Computed values

LiAgPbSnS2Se2 (P1); DFT-r2SCAN; orientationally averaged electronic relative permittivity εr,∞ 7.340; orientationally averaged refractive index in the long-wavelength limit 2.709
RbCuZnSe2 (Cmme); DFT-PBEsol; orientationally averaged electronic relative permittivity εr,∞ 5.840; orientationally averaged refractive index in the long-wavelength limit 2.417
CsRbK2Zn2O4 (Amm2); DFT-r2SCAN; orientationally averaged electronic relative permittivity εr,∞ 2.828; orientationally averaged refractive index in the long-wavelength limit 1.682
aluminum monoxycarbide (R-3m); DFT-PBEsol (remark: doubtful); orientationally averaged electronic relative permittivity εr,∞ 6.073; mean κ_lat (T = 300 K) 15.11 W/m-K; κph(300 K) perpendicular to the c axis 15.62 W/m-K; c-axis lattice thermal conductivity at 300 K 14.09 W/m-K; mean κ_lat of the monoisotopic crystal at T = 300 K 15.13 W/m-K; orientationally averaged refractive index in the long-wavelength limit 2.464 [measured: Al2CO (hexagonal, P63mc): refractive index 2.16 (at 589 nm, along c)]
Tl2AsF5 (I4mm); DFT (LDA); orientationally averaged electronic relative permittivity εr,∞ 3.306; orientationally averaged refractive index in the long-wavelength limit 1.818; birefringence (ne − no) 0.002
KHIBr (P6_3mc); DFT (LDA); orientationally averaged electronic relative permittivity εr,∞ 2.609; orientationally averaged refractive index in the long-wavelength limit 1.615; birefringence (ne − no) 0.306
zinc hexafluorostannate (R-3), -1.5% equibiaxial strain in (0001); r2SCAN+D3(BJ); orientationally averaged electronic relative permittivity εr,∞ 2.277; orientationally averaged refractive index in the long-wavelength limit 1.509; birefringence (ne − no) 0.016
BaCdCO3F2 (P6_3/m); DFT (LDA); orientationally averaged electronic relative permittivity εr,∞ 3.076; orientationally averaged refractive index in the long-wavelength limit 1.754; birefringence (ne − no) -0.125
LuBiO3 (R3c); DFT-r2SCAN; orientationally averaged electronic relative permittivity εr,∞ 4.994; orientationally averaged refractive index in the long-wavelength limit 2.235; birefringence (ne − no) -0.035
enargite-type copper thiophosphate, -0.8% equibiaxial strain in (001); r2SCAN+D4; orientationally averaged electronic relative permittivity εr,∞ 8.668; orientationally averaged refractive index in the long-wavelength limit 2.944
K5RbTe2F2 (I4/mmm); DFT-PBEsol; orientationally averaged electronic relative permittivity εr,∞ 3.733; orientationally averaged refractive index in the long-wavelength limit 1.932; birefringence (ne − no) -0.002
lithium hexafluorogermanate (P-31m), at the lattice parameters of Li2SnF6; DFT-PBEsol; orientationally averaged electronic relative permittivity εr,∞ 2.156; orientationally averaged refractive index in the long-wavelength limit 1.468; birefringence (ne − no) 0.009
SrMg2Sb2O8 (R-3); AM05; orientationally averaged electronic relative permittivity εr,∞ 3.673; orientationally averaged refractive index in the long-wavelength limit 1.917; birefringence (ne − no) -0.025
Cs4AuLiAs2 (C2/m); DFT-PBEsol (remark: doubtful); orientationally averaged electronic relative permittivity εr,∞ 7.300; orientationally averaged refractive index in the long-wavelength limit 2.702
KCd2InSe2S2 (Fmm2); DFT-PBEsol (remark: doubtful); orientationally averaged electronic relative permittivity εr,∞ 6.222; orientationally averaged refractive index in the long-wavelength limit 2.494
ramsdellite titanium dioxide (Pnma), +2.4% equibiaxial strain in (100); r2SCAN+D3(BJ); orientationally averaged electronic relative permittivity εr,∞ 5.700; orientationally averaged refractive index in the long-wavelength limit 2.388 [measured: unstrained TiO2 (phase not stated): refractive index 2.5 (white pigment); unstrained TiO2 (rutile, P42/mnm): electronic permittivity 7.37 (weighted mean over directions)]
CsRbNa4Cu2S4 (Cmmm); DFT-r2SCAN; orientationally averaged electronic relative permittivity εr,∞ 3.443; orientationally averaged refractive index in the long-wavelength limit 1.855
Na2LiInBr4Cl2 (P1); DFT-PBEsol; orientationally averaged electronic relative permittivity εr,∞ 3.070; orientationally averaged refractive index in the long-wavelength limit 1.752
Zn3MoO6 (R3), +2% equibiaxial strain in (0001); AM05; orientationally averaged electronic relative permittivity εr,∞ 5.242; orientationally averaged refractive index in the long-wavelength limit 2.289; birefringence (ne − no) -0.240
Be2Cd2ZnHgS6 (Cm), [100]–[010] shear strain: +2.25%; DFT-PBEsol (remark: doubtful); orientationally averaged electronic relative permittivity εr,∞ 6.565; orientationally averaged refractive index in the long-wavelength limit 2.562
CsRbTlInO4 (P2/m); DFT-PBEsol; orientationally averaged electronic relative permittivity εr,∞ 4.913; orientationally averaged refractive index in the long-wavelength limit 2.216
CdIn2SiO6 (R3), +2.25% biaxial strain in the (0001) plane; EV93; orientationally averaged electronic relative permittivity εr,∞ 4.454; orientationally averaged refractive index in the long-wavelength limit 2.110; birefringence (ne − no) -0.082
K2Ca2BiAs (P4mm); DFT-PBEsol (remark: doubtful); orientationally averaged electronic relative permittivity εr,∞ 6.612; orientationally averaged refractive index in the long-wavelength limit 2.571
MgLu2SiO6 (R-3); r2SCAN+D3(BJ)-ATM; orientationally averaged electronic relative permittivity εr,∞ 3.875; orientationally averaged refractive index in the long-wavelength limit 1.968; birefringence (ne − no) -0.035